{"compound": "Ac4AsTe3", "space_group": "Cmmm, orthorhombic", "method": "derived from Eliashberg theory (on r2SCAN's linear response, with PBEsol's spin-orbit correction)", "superconducting thermodynamic critical field B_c at T = 0 K [mT]": 0}
{"compound": "Y2CuTe", "space_group": "Cmcm", "method": "derived from Eliashberg theory (on r2SCAN's linear response, with PBEsol's spin-orbit correction)", "superconducting thermodynamic critical field B_c at T = 0 K [mT]": 2}
{"compound": "1T-IrTe2", "method": "derived from Eliashberg theory (on r2SCAN's linear response, with PBEsol's spin-orbit correction)", "superconducting thermodynamic critical field B_c at T = 0 K [mT]": 45}
{"compound": "Ge4Pt", "space_group": "Ccce, orthorhombic", "method": "derived from Eliashberg theory (on r2SCAN's linear response, with PBEsol's spin-orbit correction)", "superconducting thermodynamic critical field B_c at T = 0 K [mT]": 0}
{"compound": "Li2Rb3Sn9", "space_group": "Immm, orthorhombic", "method": "derived from Eliashberg theory (on r2SCAN's linear response, with PBEsol's spin-orbit correction)", "superconducting thermodynamic critical field B_c at T = 0 K [mT]": 11}
{"compound": "KLiSn", "space_group": "I4/mmm, tetragonal", "method": "derived from Eliashberg theory (on r2SCAN's linear response, with PBEsol's spin-orbit correction)", "superconducting thermodynamic critical field B_c at T = 0 K [mT]": 0}